First-principles data

formula; space group; method; result
LiZnBeAlS₄; #7; DFT-r2SCAN; "hole effective mass in the heaviest direction 1.99 mₑ; separation ΔE between the top valence band and the next lower band at the hole band edge 0.03 eV"
IrAsS; #29; DFT-r2SCAN; "hole effective mass in the heaviest direction 0.85 mₑ; separation ΔE between the top valence band and the next lower band at the hole band edge 0.18 eV; minimum splitting between the top two valence bands near the VBM 0.00 eV; depth of the highest opposite-spin valence state below the valence band maximum 0.00 eV"